When CdHg3SeS2Te (Cm) is calculated with vdW-DF3-opt1, the excess enthalpy over a mechanical mixture of R3m CdHg3Se3Te and R3m CdHg3S3Te is 1.922 meV atom⁻¹.